DFT results

| formula | space group | case | theory | remark | result |
|---|---|---|---|---|---|
| MnNi5 | Cmmm, no. 65 | - | HSE06 | - | theoretical bandgap energy 0.00 eV |
| TiNbAl3Pt3 | Pmm2 | - | PBEsol | - | near-Fermi-level density of states (DOS, window half-width ≈ 0.4 eV) 0.647 states/eV per atom; arithmetic mean of the Voigt and Reuss shear moduli 80.37 GPa; E_VRH 209.2 GPa; highest zone-center phonon frequency of the computed cell 340.5 cm⁻¹; mixing energy relative to Nb2Al3Pt3 and Ti2Al3Pt3 in the Pmmn structure 0.265 meV atom⁻¹; ν_VRH 0.302 |
| Ba2SrIn | I-4 | (110) surface, 10.0 Å film | MS-B86bl | doubtful: it includes the strain energy of another functional's geometry | specific surface energy 0.36 J m-2 |
| Mn2CoAl | F-43m, no. 216 | tungsten dopant on a cobalt site (WCo), 12.5% W | HSE06 | doubtful: the moment doesn't fit the electron count, so bands are partly filled on this k-mesh | theoretical energy of the lowest unoccupied state relative to the highest occupied state 0.000 eV; total magnetization of the cell 61.75 Bohr magnetons; highest spin magnetic moment among all atomic sites 3.772 Bohr magnetons |
| ScZr3Ru4(10-10) slab | R-3m, no. 166 | 6.6 Å film | r²SCAN+SOC | - | vacuum work function 3.46 eV |
| Ge (germanium) | C2/m, no. 12 | - | PBEsol | doubtful: the cells may differ in a second way, such as a distortion that only some of them made, so their differences needn't come from the stated change | lattice parameter a 3.781 Å; b 3.766 Å |
| YFeF6 | Fm-3m, no. 225 | - | PBEsol | - | atomic volume 17.2 Å³/atom |
| BaMgLa2O5 | Immm | - | PBEsol | - | ΔHf -3.16 eV atom⁻¹ |
| ZnIn2S4 (zinc indium sulfide) | R3m, no. 160 | 2D form, 1 layer | vdW-DF3-opt2 | doubtful | vacuum work function 4.54 eV |
| Sb4Te3(11-20) slab | R-3m, no. 166 | 8.6 Å film | HSE06 | - | theoretical lowest direct bandgap 0.504 eV |
| MgZn2O3 | Amm2, no. 38 | aluminum dopant on a zinc site (AlZn) (site 3 of 4), 1 in 8 | HSE06 | doubtful: it includes the strain energy of another functional's geometry | substitutional energy -1.92 eV |
| Tl2SnFCl5 | I4mm, no. 107 | - | PBEsol | - | atomic volume 25.7 Å³/atom |
| Ta6Nb | C2/m | (100) surface, 10.3 Å film | r2SCAN | - | specific surface energy 2.74 J m-2 |
| TiMo2SiC4 | P3m1 | (11-20) surface, 5.0 Å film | PBEsol | - | near-Fermi-level density of states (DOS, window half-width ≈ 0.2 eV) 0.403 states/eV per atom |
| Li3AlGa2O6(0 1 0) slab | Cm, no. 8 | 13.8 Å film | LDA | doubtful: it includes the strain energy of another functional's geometry | specific surface energy 1.07 J m-2 |
| Tl2HfCl4Br2 | C2/m, no. 12 | - | vdW-DF-C09 | - | ΔHf -1.76 eV atom⁻¹ |
| YRh2B2C(1 0 0) slab | I4/mmm, no. 139 | 9.4 Å film | TM | doubtful: it includes the strain energy of another functional's geometry | specific surface energy 2.26 J m-2 |
| ZrTi3Pt4Si4 | Pm, no. 6 | tantalum dopant on a titanium site (TaTi) (site 1 of 3), 1 in 6 | r2SCAN | - | lattice parameter a 6.439 Å; b 3.822 Å; c-axis lattice parameter 7.408 Å; average bond length at the dopant site (15 nearest neighbors) 2.975 Å; relative variation of the volume per atom 0.158 % |
| TaRuAu | I4mm, no. 107 | gallium dopant on a gold site (GaAu), 1 in 9 | MACE-MPA-0+D3(BJ) (machine-learned potential) | - | substitutional energy -0.74 eV |
| beta-iron disilicide | - | gold dopant on an iron site (AuFe) (site 2 of 2), 1 in 8 | r2SCAN | - | lattice parameter a 10.07 Å; b 7.798 Å; c-axis lattice parameter 7.880 Å; average bond length at the dopant site (8 nearest neighbors) 2.571 Å; relative variation of the volume per atom 5.524 % |
| Sc5Ru4Rh(1 0 1) slab | P4/mmm, no. 123 | 9.3 Å film | r2SCAN | - | theoretical bandgap energy 0.00 eV |
| Al7P6As | R3m | neutral Al vacancy (site 6 of 7), 56-atom cell | PBEsol | doubtful: the moment doesn't fit the electron count, so bands are partly filled on this k-mesh | theoretical maximum gap around the Fermi energy 0.821 eV; theoretical energy of the lowest unoccupied state relative to the highest occupied state 0.000 eV |
| HfSnS3Te | Cm, no. 8 | neutral hafnium vacancy (VHf) (5-fold site), 24-atom cell, from the pure elements | SevenNet-0 (machine-learned potential) | doubtful: it includes the strain energy of another functional's geometry | formation energy E_f 5.59 eV |
| La3Ag2NiGa2Sn | Amm2, no. 38 | - | BEEF-vdW | - | atomic volume 24.1 Å³/atom |
| Ta3Ti2VC6 | P-1, no. 2 | - | HSE06 | - | near-Fermi-level density of states (DOS, window half-width ≈ 0.4 eV) 0.281 states/eV per atom |
| FeIr2(11-20) slab | P-3m1, no. 164 | 6.7 Å film | vdW-DF-cx | - | near-Fermi-level density of states (DOS, window half-width ≈ 0.2 eV) 1.341 states/eV per atom; spin polarisation near the Fermi level -3.83 %; highest spin magnetic moment among all atomic sites 3.033 Bohr magnetons |
| MgHf4Zr5 | P4/mmm, no. 123 | neutral hafnium vacancy (VHf) (site 2 of 2), 40-atom cell | r²SCAN+SOC | - | near-Fermi-level density of states (DOS, window half-width ≈ 0.4 eV) 1.181 states/eV per atom |
| Ag5Cu4(0 1 0) slab | Fmm2, no. 42 | 11.8 Å film | LDA | - | theoretical bandgap energy 0.00 eV |
| Hf2PSe | R3m, no. 160 | arsenic dopant on a phosphorus site (AsP), 25% As | rSCAN | - | near-Fermi-level density of states (DOS, window half-width ≈ 0.4 eV) 0.559 states/eV per atom |
| Y2AgSe | Cmcm | (001) surface, 4.1 Å film | r2SCAN | - | vacuum work function 3.20 eV |
| Sc3Cu6Ga5 | C2/m, no. 12 | - | r2SCAN | - | lattice parameter a 12.55 Å; b 8.596 Å; c-axis lattice parameter 4.154 Å |
| ordered NiGe0.25Si0.75(1 0 0) slab | Pmn21, no. 31 | 8.3 Å film | HISS | - | near-Fermi-level density of states (DOS, window half-width ≈ 0.2 eV) 0.277 states/eV per atom |